Computed values

Within DD-RSH-CAM, ScInAl2O6 in No. 164 is found to have a calculated band gap of 6.1 eV.